Crystal & Space group & Case & Method & Result \\
\hline
KAg$_{3}$Se$_{2}$(100) surface & C2/m, no. 12 & 22.6 Å thick & DFT (PBE) & nearest-neighbor distance averaged over all atoms 2.789 Å; film thickness (nucleus to nucleus) 21.19 Å; shortest nearest-neighbor distance 2.543 Å \\
ordered ZnS$_{0.5}$Se$_{0.5}$ & P3m1, no. 156 & - & DFT-LDA & cell length a 3.828 Å; lattice constant c 12.55 Å; theoretical density 5.040 g/cm³; nearest-neighbor distance averaged over all atoms 2.327 Å; shortest nearest-neighbor distance 2.282 Å \\
ordered Hf$_{0.5}$Zr$_{0.5}$N & P-6m2, no. 187 & Se substituting for N ($\mathrm{Se_{N}}$), 25% Se-doped & DFT (PBEsol) & density of states N(E) averaged over approximately E$_{F}$ ± 0.4 eV 0.422 states/eV per atom \\
MoAl$_{12}$(001) surface & Im-3, no. 204 & 11.4 Å thick & DFT (PBE) & density of states N(E) averaged over approximately E$_{F}$ ± 0.2 eV 0.410 states/eV per atom \\